cubic BN was studied in rev-vdW-DF2, where its energy relative to the wurtzite structure equals -19.01 meV/atom.